Task: estimate the PBEsol on HSE06 geometries result for the Fe(Si) defect in orthorhombic disilicon dinitride oxide [Cmc2₁, no. 36] (charge -2, spin 2, about C1 symmetry, nucleus: N with 2 Si at 1.64 Å and 1 Fe at 1.98 Å, 1.98 Å from the atom with the most spin).
Answer: a_iso(¹⁴N) 2.60 MHz, b(¹⁴N) in A∥ = a + 2b 0.64 MHz, ¹⁴N nuclear quadrupole coupling constant 0.77 MHz and Voronoi spin population of the atom 0.086 electrons

Task: estimate the r2SCAN+rVV10 result for the band of the bend of NH bonded to two Si (3 modes per cell) at the reacting site before the step N-H* + Hf(OMe)4 → N-Hf(OMe)3* + MeOH on β-Si₃N₄(0001) surface terminated with 6.0 NH₂ and 6.0 NH per nm² (A_cell = 1.5 nm²) (remark: such values missed their lab check in r2SCAN+rVV10).
Answer: mean harmonic wavenumber weighted by IR intensity 1214 1/cm and harmonic wavenumber after deuteration (H → D) 1023 1/cm

Task: estimate the r2SCAN meta-GGA result for Cl interstitial in an amorphous In-Ga mixed oxide (In:Ga = 2:1 by moles of metal) (at a site where it relaxes in charge state -1 to a chloride ion with Cl–In bond lengths of 2.54, 2.66 and 2.68 Å, Fermi level at the CBM, relative to ½Cl₂) (remark: a learned potential made the glass; not checked against measurements; one site in one model).
Answer: E^f (q = -1) -0.43 eV

Q: What does B2GP-PLYP-D3(BJ)//ωB97X-D3(BJ) give for gaseous NBr3 (name: nitrogen tribromide)?
A: The vertical IE is 9.68 eV.

Q: What does ωB97M-V//ωB97X-D3(BJ) give for gaseous ZnMeI (name: iodo(methyl)zinc)?
A: The weight of I-centered 5p orbitals in the vertical-ionization hole orbital is 98 % and the r_rms of the orbital vacated on vertical ionisation is 1.5 Å.

Q: What does HSE06 hybrid DFT give for the C(Al)-N(O) associate in alpha-alumina [R3̄c, no. 167] (charge -1, spin 1/2, about C1 symmetry, nucleus: O with 1 C at 1.44 Å and 3 Al at 1.94 to 2.13 Å, 1.44 Å from the atom with the most spin) (remark: this charge is never the stable one)?
A: The spin-up minus spin-down p occupation in the atom's PAW sphere is 0.029 electrons.

Task: estimate the DD-PBE0 on HSE06 geometries result for the F(O)-N(O) associate in beta-gallium oxide (charge +1, spin 1/2, on the O site with 3 Ga at a mean 1.91 Å and the O site with 3 Ga at a mean 1.87 Å, about C1 symmetry, nucleus: Ga with 3 O at 1.83 to 1.86 Å and 1 N at 1.89 Å, 1.89 Å from the atom with the most spin).
Answer: ⁶⁹Ga quadrupole coupling constant 14.6 MHz and Voronoi spin population of the atom -0.001 electrons

Task: estimate the LAK on r2SCAN geometries result for an O atom (bonded to 2 In, 1 Ga and 1 Zn; 3.12 Å from the defect) at an O vacancy holding two H (charge +2; as one H on metal and a hydroxyl; the missing O was bonded to 1 Ga and 3 Zn; nearest metals Zn at 1.8 Å, Zn at 1.9 Å, Zn at 2.7 Å, Ga at 3.1 Å and In at 3.4 Å) in InGaZnO₄ with an amorphous structure (remark: such values missed their lab check; a learned potential made the glass).
Answer: C_Q(¹⁷O) -2.80 MHz

Task: estimate the LC-ωPBE-D3(BJ)/SMD//B3LYP-D4 result for the aqueous cleavage of the Si-O bond of Si(OH)3-OH by HF with H3O⁺ (3 further explicit waters, etchant at 1 mol/L, its parts already together, associative path) (remark: this method missed its lab check; the change with temperature is unreliable).
Answer: decadic logarithm of the Eyring–Polanyi rate per bond in s⁻¹ at 80 °C with the pre-formed etchant complex at 1 mol dm⁻³ 1.8

Task: estimate the HSE06 hybrid DFT result for the Nbᵢ defect in diamond cubic silicon (net magnetization 3 μB (q = +2), 2 μB (q = +1)) (remark: such barriers missed their lab check, and real ones can be far lower).
Answer: Marcus barrier height for electron trapping at the defect with charge +2 2.24 eV, Eb,p (classical, CC diagram, q = +1 before capture) 0.06 eV and Marcus activation energy for hole capture by the defect in charge state +1 0.06 eV

Task: estimate the rev-vdW-DF2 result for the reaction Ru(CH3C(CH)CHC(CH2)CH3)(dmpd)* → Ru(dmpd)* + CH3C(CH)CHC(CH2)CH3* on Ru(10-15) (dmpd: 2,4-dimethylpentadienyl) (remark: this method puts whole depositions too far uphill).
Answer: ΔE of reaction with adsorbates at infinite separation -0.47 eV

Task: estimate the r2SCAN on r2SCAN+rVV10 geometries result for a surface Zr atom (bonded to 6 O, and to F of the adsorbate; 1.2 Å below the adsorbate-free surface's top heavy atom) beside reacted F2 (split into 2 × F (on Zr)) on bare monoclinic ZrO2(-111) (coverage 0.75 per nm²) (remark: other products may be lower).
Answer: ground-state q_Bader(Zr) 2.65 e and QTAIM charge of Zr in the presence of the core hole, including the hole's charge 2.69 e